formula	symmetry	system	functional	result
Ni₄Zr₃Ge₂Si₂	Immm, no. 71	(010)-plane biaxial strain: +1%	HISS	density of states within about 0.4 eV of the Fermi level 0.254 states/eV per atom; energy relative to the unstrained cell 3.292 meV/atom; mean in-plane stress, positive in tension 3.519 GPa
Ga₆InSb₅As₂	R3m, no. 160	-	DFT-r2SCAN	density of states within about 0.4 eV of the Fermi level 0.043 states/eV per atom
RhC₄N₂H₄Br₂	Cmmm, no. 65	-	r2SCAN+rVV10	density of states within about 0.4 eV of the Fermi level 0.081 states/eV per atom; spin polarisation near the Fermi level 63.65 %; largest spin moment on one atom 0.641 μB
Ga₄ZnLiCo₆	I4/mmm, no. 139	(100) in-plane biaxial strain of +1%, no out-of-plane cell relaxation	DFT-PBEsol	density of states within about 0.4 eV of the Fermi level 0.932 states/eV per atom; energy relative to the unstrained cell 2.898 meV/atom; mean in-plane stress, positive in tension 3.927 GPa
Ba3Mn2FeO9	P3m1	+1.5% biaxial strain in the (0001) plane	BEEF-vdW	density of states within about 0.4 eV of the Fermi level 0.480 states/eV per atom; spin polarisation near the Fermi level 25.64 %; largest spin moment on one atom 3.284 μB
GaAl₂Ir₃Sr₃Ba₃	Cm, no. 8	under uniaxial strain of +0.8% in the [010] direction	r2SCAN+D3(BJ)-ATM+SOC	density of states within about 0.4 eV of the Fermi level 0.766 states/eV per atom
Au₃Mo₄O₁₂	Im3̄, no. 204	(001) in-plane biaxial strain of +2%, no out-of-plane cell relaxation	DFT-PBEsol	density of states within about 0.4 eV of the Fermi level 0.318 states/eV per atom; energy relative to the unstrained cell 14.24 meV/atom; mean in-plane stress, positive in tension 9.655 GPa
β-Pt₃Nb	-	-	DFT-r2SCAN	density of states within about 0.4 eV of the Fermi level 0.475 states/eV per atom
GaIn₂Ti₉N₃	P3̄m1, no. 164	-	LAK	density of states within about 0.4 eV of the Fermi level 1.060 states/eV per atom
Nb2Sn3Te10	C2/m	-	DFT-r2SCAN	density of states within about 0.4 eV of the Fermi level 0.466 states/eV per atom
VPt2S6	R-3	spins ferromagnetic	DFT (LDA)	density of states within about 0.4 eV of the Fermi level 0.473 states/eV per atom; spin polarisation near the Fermi level 73.47 %; largest spin moment on one atom 1.119 μB
Bi3RuTi2O9	P-3m1	-	DFT-PBEsol	density of states within about 0.4 eV of the Fermi level 0.287 states/eV per atom